compound, system, method, remark, result
single gas-phase pair of neutral Kr atoms, "zero of energy at infinitely separated atoms, lowest electronic state obtained", scalar-relativistic Hartree-Fock, the same calculation in r2SCAN missed its lab check on noble gases' repulsion below 80 eV, interaction energy at a separation of 0.3 Å 8308.0 eV; interaction energy at a separation of 0.35 Å 5637.0 eV; interaction energy at a separation of 0.4 Å 3908.5 eV; interaction energy at a separation of 0.45 Å 2804.5 eV; interaction energy at a separation of 0.5 Å 2089.2 eV; interaction energy at a separation of 0.6 Å 1153.1 eV
bare Ge(100) p(2×2) surface with tilted dimers, "O atom (bonded to 2 Ge of the surface) of reacted O2 (split into 2 × O (on Ge)), 0.78 nm⁻² coverage", HSE06 ΔSCF on r²SCAN+rVV10 geometries, not checked against measurements; other products may be lower, O 1s CLS relative to O coordinated to 2 H in an isolated H₂O molecule -5.43 eV
amorphous SiO₂ with an OH coverage of 4.1 nm⁻², "etch step (*O)3SiF + HF(g) → (*O)2SiF2 + *OH (HF breaking the Si-O back bond), one Si at the site coordinated before the step to F at 1.58 Å and O at 1.60, 1.61 and 1.63 Å, 1.45 nm² simulation cell", ωB97M-V//r²SCAN+rVV10 with a CCSD(T) cluster correction, "r2SCAN+rVV10 missed its lab check on barriers; one patch of a glass that a learned potential made; one site of one small amorphous model; the reference surface relaxed to a lower form; the surface is metastable, as it has a lower form", "Ea from the adsorbed state 1.43 eV; saddle-point energy relative to the separated reactants 1.00 eV; Eb,rev 2.32 eV"
the reaction C2H2* → 2 CH* on Si-terminated TaSi2(10-12), -, harmonic transition-state theory on rev-vdW-DF2, this method missed its lab check on barriers, "log10(k1/s⁻¹), forward step, T = 200 °C 5.8; log10(k1/s⁻¹), forward step, T = 300 °C 7.1; log10(k1/s⁻¹), forward step, T = 400 °C 8.1; log10(k_rev/s⁻¹) at 300 °C, per site at unit coverages 2.9; log10 γ at 300 °C, γ = reaction probability per gas-surface collision 0.0"
neutral hydrolysis of the B-F bond of [B(OH)₂F-F]⁻ in water, "3 further explicit waters, in pure water, dissociative path", ωB97M-V/SMD//B3LYP-D4, this method missed its lab check, "maximum Gibbs energy rise from the reactants or any minimum to a later transition state at 25 °C 58.0 kJ/mol; log10 k (Eyring, per bond, k in s⁻¹, 25 °C, pure water) 2.6"
HI adsorbed on Si-terminated IrSi(011) (axes b < a < c), -, detailed balance with unit sticking on r²SCAN+rVV10//rev-vdW-DF2, "the same calculation in rev-vdW-DF2 missed its lab check on binding energies; some starts fell apart, so it may be short-lived", log10 k_des(200 °C) in s⁻¹ 10.1; log10 k_des(300 °C) in s⁻¹ 10.8; log10 k_des(400 °C) in s⁻¹ 11.3
polar tetragonal (P4mm) BaTiO₃(001) slab between the (001) faces of two short-circuited chromium electrodes, "16 cation planes thick, ending in TiO2 below and BaO above, bcc Cr strained to fit the film, single domain, polarized away from the top interface", PBEsol with a finer k-mesh on r²SCAN+rVV10 geometries, "the same calculation in HSE06 missed its lab check; an interface reacted; carriers spilled into the film in r2SCAN+rVV10, so barriers and fields reflect a pinned band edge, not the interface", electron Schottky barrier height with polarization pointing away from the interface -0.46 eV; Schottky barrier for electrons ΦBn (P toward the contact) 0.07 eV; p-type Schottky barrier with polarisation pointing away from the interface 2.29 eV; p-type Schottky barrier with polarisation pointing towards the interface 1.76 eV
a free-standing (-111) film of 5 cation layers cut from monoclinic (P21/c) HfO2, with 1 NH3 taken up on each face per 44 Å² cell, r²SCAN+rVV10, not checked against measurements, "effective coordination number (ECoN) of cation layer 1, counted from the surface (average of the two surfaces) 6.2; effective coordination number (ECoN) of cation layer 2, counted from the surface (average of the two surfaces) 6.8; effective coordination number (ECoN) of cation layer 3, counted from the surface (average of the two surfaces) 6.8"
β-CdAu, r2SCAN lattice parameters and atomic positions, DFT-r2SCAN, the lattice has imaginary phonons at 295 K in one or more functionals, ballistic conductance per unit area across the (001) plane 0.814 ×10¹⁵ S/m²; ballistic conductance per unit area across the (110) plane 0.795 ×10¹⁵ S/m²; ballistic conductance per unit area across the (111) plane 0.827 ×10¹⁵ S/m²
4-layer WS₂ slab with an AbA-CaC-AcA-CbC stacking sequence, "stacking notation starts at the bottom, capitals mark anions", HSE06 on r²SCAN+rVV10 geometries, not checked against measurements, "⟨φ⟩_2 − ⟨φ⟩_1 (layer averages of the electrostatic potential at the atoms, numbered from the lowest layer) 54.0 mV; ⟨φ⟩_3 − ⟨φ⟩_2 (layer averages of the electrostatic potential at the atoms, numbered from the lowest layer) 0.0 mV; ⟨φ⟩_4 − ⟨φ⟩_3 (layer averages of the electrostatic potential at the atoms, numbered from the lowest layer) -54.1 mV"
dissociation of MoI⁺ into Mo and I⁺ in the gas phase, -, ωB97M-V//ωB97X-D3(BJ), "not checked against measurements; includes a large, rough spin-orbit shift", ΔE_diss(0 K) 5.05 eV
Re adatom on free-standing 1L 1H-MoS₂ with a MoS6 nanopore (one Mo and all six S bonded to it absent), -, RPBE on r²SCAN+rVV10 geometries, the same calculation in r2SCAN+rVV10 missed its lab check; includes a lasting relaxation of the sheet; the empty opening is metastable; a second code binds it more weakly, "ETS (through-sheet penetration, free atom = 0) -6.90 eV"